Task: estimate the DFT (PBEsol) result for the (010) face of orthorhombic HfZr2N3 (No. 71) (t_film = 6.8 Å).
Answer: surface formation energy 1.64 J/m²

Task: estimate the r²SCAN+SOC result for the (11-20) face of rhombohedral ZnSnAsSb (No. 160) (t_film = 8.5 Å) (remark: doubtful: it includes the strain energy of another functional's geometry).
Answer: surface formation energy 0.53 J/m²

Task: estimate the optB86b-vdW result for the (100) face of orthorhombic PtPdGeSi (No. 31) (t_film = 7.2 Å) (remark: doubtful: it includes the strain energy of another functional's geometry).
Answer: surface formation energy 1.58 J/m²

Q: What does PET-OMAD-S (machine-learned potential) give for the (100) face of monoclinic InAl6 (No. 12) (t_film = 4.7 Å)?
A: The surface formation energy is 0.90 J/m².